First-principles data

crystal  space group  system  functional  result
ThSiTe  I4/mmm  -  DFT (r2SCAN)  E_form -1.01 eV atom⁻¹
CaAl2Se2S2  Cccm  -  DFT (r2SCAN)  modulus of rigidity 22 GPa; modulus of elasticity 56 GPa
HgAgS  P21/c  -  DFT (r2SCAN)  E_form -0.11 eV atom⁻¹
BeRu2Ta  Fm-3m  V_Ta^{0} defect, at the Ta-rich extreme  DFT (r2SCAN)  ΔE_f 3.64 eV